formula  symmetry  system  method  remark  result
α-alumina  -  Ga_Al-Cu_i pair, charge 0, spin 1/2, about C3 symmetry, nucleus: Al with 6 O at 1.84 to 1.99 Å, 3.35 Å from the atom with the most spin, mean of 3 alike  r²SCAN on HSE06 geometries  this charge is never the stable one; the isotropic part lacks core polarization  a_iso(²⁷Al) 4.81 MHz; ²⁷Al dipolar hyperfine coupling b (A∥ = a_iso + 2b) 0.32 MHz
a-In-Sn-O (In:Sn = 5:1) containing an H_i defect  -  charge -1, with H bonded to In at 1.87 Å, In at 1.95 Å, and 2.33 Å from the nearest O  r2SCAN  a learned potential made the glass; this method's wavenumbers just missed their lab check  top harmonic frequency among the H vibrations 1425 cm-1; Bader charge of H -0.43 e
amorphous Si3N4 with NH2 and NH surface densities of 4.3 and 4.3 nm⁻²  -  etch step (*N)2(*NH)Si(OH) + H2O(g) → (*N)(*NH)Si(OH)2 + *NH (H2O breaking the Si-N back bond (to *N)), at the Si that starts bonded to O at 1.64, N at 1.71, N at 1.79 and N at 1.86 Å, whose 1.86 Å bond breaks, 1.16 nm² cell  r²SCAN+rVV10  one patch of a glass that a learned potential made; one site of one small amorphous model; the surface is metastable, as it has a lower form  zero-point energy correction to the barrier relative to the adsorbed reactant 0.00 eV; ZPE correction to the transition-state energy relative to the separated reactants 0.10 eV; change in zero-point energy upon adsorption, before reaction 0.1 eV
monoclinic hafnium oxide  P2_1/c, #14  Nb_Hf-O_i pair, charge -2, spin 1/2, about C1 symmetry, nucleus: Hf with 7 O at 2.04 to 2.24 Å, 4.14 Å from the atom with the most spin  HSE06  -  site spin magnetisation (Voronoi-cell integration) 0.002 electrons; Nd↑ − Nd↓ in the atom's PAW sphere 0.002 electrons
dissociation of adsorbed CH3CH(CH3)OH into adsorbed CH3CH(CH2)OH and H on CH2CHCH2-precovered Ru(0001) (2.9 CH2CHCH2 per nm²)  -  1.02 nm² cell  harmonic transition-state theory on rev-vdW-DF2  this method missed its lab check on clean surfaces' barriers; any barrier to entering the layer is left out; may be too fast, as any rise to the separated fragments isn't counted  decadic logarithm of the reactive sticking coefficient at 300 °C in the absence of blocking by the layer -5.1
reaction Hf(CH3O)(MeCp)2(CH3)(g) + SiH4(g) → HfSi(s) + 2 cyclo[C(CH2)CHCHCHCH](g) + HCHO(g) + 3 H2(g) + CH4(g)  -  -  rev-vdW-DF2  this method missed its lab check, putting depositions too far uphill  reaction energy (electronic) 4.90 eV; ΔrG at 200 °C, pi = 1 bar for every gas 1.21 eV; ΔrG at 300 °C, pi = 1 bar for every gas 0.55 eV; ΔrG at 400 °C, pi = 1 bar for every gas -0.11 eV
TiN(111) with a full NH adlayer extending the nitrogen sublattice  -  Cl atom (in BCl2; bonded to B; accepting 2 H bonds from N; one of 2 alike) of the adsorbed product of the step N-H* + BCl3 → N-BCl2* + HCl, coverage 1.08 per nm²  RPBE ΔSCF on r²SCAN+rVV10 geometries  its lab check passed, but had no case like this; an idealized termination; the product may have lower forms; the hole is probably overscreened in this small cell  binding energy of the Cl 2p3/2 photoemission line (zero at the Fermi level, calibrated using one measured line) 200.16 eV
Si(111), with one Cl on each top Si atom, then modified (Cl replaced by F: 5.2 per nm²)  -  recoil ejection of SiF from the surface, kick along the outward normal to the group SiF as a whole, which has 3 Si-Si bonds to the surface and whose Si lies 2.06 Å below the highest atom, 1.15 nm² cell at 0 K  RPBE on r²SCAN geometries  the same calculation in r2SCAN missed its lab check on differences between elements' cohesive energies  frozen-geometry removal energy E_rem of neutral SiF 5.22 eV
MoSi2  I4/mmm  cleavage through a sheet of W on Mo sites in the (001) plane, C11b structure, 2.44 W per nm² or 1 per 4 primitive cells of the plane, neutral cell, cut between atomic planes 1.33 Å apart, with Si outermost on both sides  r2SCAN  not checked against measurements  change in relaxed work of separation per W atom (bulk-to-surface segregation energy, negative if embrittling) 0.15 eV; relaxed (W_sep − W_sep,pure)/W_sep,pure 1.2 %; ideal work of separation to form two relaxed surfaces 4.99 J/m^2
AlN (aluminum nitride)  -  point defect Ni_Al, charge -1, 2 unpaired electrons, no free-carrier scattering, 1e20 defects/cm³, averaged over directions  r²SCAN + T-matrix and Boltzmann transport  this method missed its lab check on dopants that give free carriers; the defect's scattering is probably a little low; leaves out scattering by the defect's spin or reorientation  lattice thermal conductivity κL at room temperature including only the force-constant perturbation of the defect 159 W m-1 K-1
the reaction SiH2Cl2* → SiH2Cl* + Cl* on Si-terminated MnP-type RhSi(011) (axes b < a < c) precovered with 4.4 PF3 per nm²  -  1.58 nm² cell  harmonic transition-state theory on optB88-vdW//rev-vdW-DF2  the same calculation in rev-vdW-DF2 missed its lab check on clean surfaces' barriers  log10 of the forward rate coefficient in s⁻¹ at 200 °C -4.4; log10 of the forward rate coefficient in s⁻¹ at 300 °C -1.7; log10 of the forward rate coefficient in s⁻¹ at 400 °C 0.2; log10 of the reverse rate constant in s⁻¹ at 300 °C, per site at unit coverages -2.8; decadic logarithm of the reactive sticking coefficient at 300 °C in the absence of blocking by the layer -13.8
ordered In0.25Al0.75As  P-43m, #215  vanadium atom occupying an indium lattice site, an ordered alloy  DD-RSH-CAM  this method missed its lab check  highest stable charge state 0.00 e; minimum stable charge state -1 e
amorphous HfO2 on an amorphous InGa3Zn2O8 substrate  -  Hf atom (bonded to 6 O at 2.01 to 2.25 Å and 1 F at 2.20 Å; bonded to the added F; 0.2 Å into the amorphous HfO2 from the interface) at an O vacancy with added 2 F (charge +2; 1.5 Å into the amorphous HfO2 from the interface) in a stack  HSE06 ΔSCF  atoms' shifts narrowly missed their lab check; one small model of the interface; includes a wider rearrangement of the stack; the frozen core made Hf's shifts 21% too large in test molecules  Hf 4f BE shift (reference: mean peak position inside the amorphous HfO2, defect absent) -0.04 eV
the aqueous cleavage of the Si-O bond of SiF3-OTi(OH)3 (a cluster model of a silicate of Ti) by acid hydrolysis with H3O⁺  -  3 further explicit waters, etchant at 1 mol/L, associative path  LC-ωPBE-D3(BJ)/SMD//B3LYP-D4  this method missed its lab check; the metal has fewer neighbors than in many solids, so may react far more easily than its film; the metal may hold too few waters; forms with a further bridge, which can be much lower, were left out  maximum Gibbs energy rise from the reactants or any minimum to a later transition state at 25 °C 37.4 kJ/mol; log₁₀(k_TST/s⁻¹) per bond (25 °C, [etchant] = 1 M) 6.2
the aqueous cleavage of the Ge-N bond of GeF3-NHGe(OH)3 (a cluster model of the oxidised surface of a nitride of Ge) by HCl  -  3 further explicit waters, etchant at 1 mol/L, its parts already together, an alternative to the lowest path found, associative path  LC-ωPBE-D3(BJ)/SMD//B3LYP-D4  this method missed its lab check; rough, as a constrained structure stands in for a saddle  maximum Gibbs energy rise from the reactants or any minimum to a later transition state at 25 °C 51.5 kJ/mol
In-Ga-Zn oxide (amorphous, 1:4:1 metal atomic ratio)  -  O atom (bonded to 2 Ga and 1 Zn; 2.76 Å from the defect) at interstitial H (charge -1; as a hydroxyl; nearest metals Ga at 2.5 Å, Zn at 2.5 Å, Ga at 2.5 Å, Ga at 2.5 Å and Ga at 2.7 Å)  r2SCAN  such values missed their lab check; a learned potential made the glass; metals trap two of the electrons, and in HSE06 such forms are almost never as stable as charge +1; includes a lasting rearrangement of the glass  ¹⁷O quadrupole coupling C_Q (eQV_zz/h) 4.66 MHz; η (EFG) 0.40
2nd TS for Si-O cleavage with OH⁻(aq) as the etching species and the Si(OSiH3)F2-OSiH3 cluster standing in for SiO2  -  1 further explicit water, etchant at 1 mol/L, associative path; at this point: Si-O breaks and H transfer  ωB97M-V/SMD//B3LYP-D4  -  Wiberg bond index of the Si–O bond to the leaving group 0.11; IAO partial charge of the central Si 2.03 e; leaving O atom charge (IAO) -1.06 e
In-Ga-Zn oxide (amorphous, 4:1:1 metal atomic ratio)  -  Ga atom (bonded to 4 O; 3.99 Å from the defect) at an O vacancy (charge 0; the missing O was bonded to 3 In and 2 Zn; nearest metals In at 1.5 Å, In at 2.3 Å, In at 2.4 Å, Zn at 2.4 Å and Zn at 2.5 Å)  HSE06 on r²SCAN geometries  such values missed their lab check; a learned potential made the glass  ⁷¹Ga NMR quadrupolar coupling parameter C_Q -26.2 MHz
2H-molybdenum ditelluride  P6_3/mmc, #194  point defect Bi_Mo, with the pure elements as reservoirs  HSE06  a hybrid suits this metal reservoir poorly; not checked against measurements  defect formation energy at mid-gap 3.72 eV; q minimizing the formation energy E_f(q) at EF = Eg/2 above the VBM -1 e; formation energy at the VBM for charge state +1 3.49 eV; formation energy at the VBM for charge state 0 3.77 eV; formation energy at the VBM for charge state -1 4.33 eV; formation energy at the VBM for charge state -2 5.17 eV
uncovered (111) face of iridium  -  band of the Ir-H stretch of IrH bonded to 9 Ir (one mode per cell) at the reacting site before the step Cl* + H* → HCl (earlier: HCl dissociates at a bond to H), 1.0 nm² cell  PBEsol  such values missed their lab check in r2SCAN+rVV10  harmonic frequency 2174 cm-1
wurtzite-structure ZnO(0001) fluorinated with 5.6 bridging F/nm²  -  etch step *ZnF2 + *O + HF(g) + HF(g) → *ZnF2-F + *O-H + HF(g), where F is shared with Zn and Zn (HF splitting its H-F bond over ZnF2 and O, with a second HF as the proton's relay), 1.08 nm² cell  RPBE//r²SCAN+rVV10  not checked against measurements; the polar slab has an unscreened field  E(slab with both reactants co-adsorbed) − E(slab) − ΣE(isolated molecules) -0.97 eV; ΔEr for the most favorable site identified (isolated reactants → isolated products) -0.23 eV
interstitial hydrogen near the interface between amorphous Al2O3 and the underlying amorphous Si3N4  -  4.6 Å into the amorphous Al2O3 from interface 1, bonded to 1 O at charge +1, bonded to 1 Al at charge -1, Fermi level at the VBM of amorphous Si3N4, against H2 molecules  HISS  one site in one model; not checked against measurements  E_f (q = -1) 1.99 eV
aqueous cleavage of the Si-O bond of SiF-O at a corner of the cube Si8O12, whose other corners bear H (a cluster model of SiO2) by water  -  3 further explicit waters, in pure water, associative path  PBE0-D3(BJ)/SMD//B3LYP-D4  this method missed its lab check; in ωB97M-V/SMD it lies below a neighboring minimum, so is no barrier from that side  Gibbs energy of activation Δ‡G for TS1 measured from the isolated reactants (formation of the Si-O bond, 25 °C) 54.6 kJ/mol
Ge–H oxidation reaction between the germanium model cluster Ge(GeH3)(OH)2-H and H2O2 in water  -  3 further explicit waters, etchant at 1 mol/L, an alternative to the lowest path found, one-step oxidation  ωB97M-V/C-PCM//B3LYP-D4  this method missed its lab check; probably too high, as this functional overestimates saddles with a long O-O bond; ωB97M-V's barriers for Ge and SiGe are far above those from measured etch rates  maximum Gibbs energy rise from the reactants or any minimum to a later transition state at 25 °C 159.3 kJ/mol